{"formula": "PdPtSbSn(11-20)", "sg": "P3m1", "case": "film thickness 8.2 Å", "xc": "GGA-PBEsol", "mean distance to the nearest neighbour [Å]": 2.650, "distance between the film's outermost nuclei [Å]": 6.437, "shortest distance between two atoms [Å]": 2.606}
{"formula": "Sc2In2AlN5(010)", "sg": "Imm2", "case": "film thickness 6.8 Å", "xc": "GGA-PBE", "ionization energy [eV]": 4.09}
{"formula": "Nb2SeS3Br4", "sg": "Cm", "case": "freestanding sheet, 2-layer-thick film", "xc": "r²SCAN+D3(BJ)", "cleavage energy [J/m²]": 0.27}
{"formula": "bcc Au(110)", "case": "film thickness 7.0 Å", "xc": "AM05", "remark": "doubtful: it includes the strain energy of another functional's geometry", "surface energy [J/m²]": 1.06, "experiment": "Au (Fm-3m): mean surface energy 1.35 J/m²"}
{"formula": "TiPtSi", "sg": "Pnma", "case": "(010) surface, 7.6 Å film", "xc": "GGA-PBEsol", "work function [eV]": 4.46}
{"formula": "NiZrF6", "sg": "Fm-3m", "case": "indium dopant on a nickel site (InNi), 1 out of 4", "xc": "PW91", "net spin moment of the cell [μB]": 5.061, "largest spin moment on one atom [μB]": 1.535}
{"formula": "Ag", "sg": "R-3m", "case": "(10-11) surface, 12.3 Å film", "xc": "LDA", "remark": "doubtful: it includes the strain energy of another functional's geometry", "surface energy [J/m²]": 1.18, "experiment": "Ag (Fm-3m): mean surface energy 1.14 J/m²"}
{"formula": "HfSiO4(110)", "sg": "I4_1/amd", "case": "film thickness 4.6 Å", "xc": "HSE06@PBE", "theoretical smallest direct gap [eV]": 5.791}
{"formula": "ScAlN2", "sg": "Pna21", "xc": "r²SCAN", "theoretical smallest direct gap [eV]": 3.466}
{"formula": "CdH2(111)", "sg": "Fm-3m", "case": "film thickness 14.6 Å", "xc": "GGA-PBEsol", "remark": "doubtful: it includes the strain energy of another functional's geometry", "surface energy [J/m²]": -0.15}
{"formula": "Ta2Nb2CN3", "sg": "P3m1", "xc": "GGA-PBE", "formation energy [eV per atom]": -0.95}
{"formula": "ScAuGe(11-20)", "sg": "P6_3mc", "case": "film thickness 4.4 Å", "xc": "WC", "density of states within about 0.2 eV of the Fermi level [states/eV per atom]": 0.390}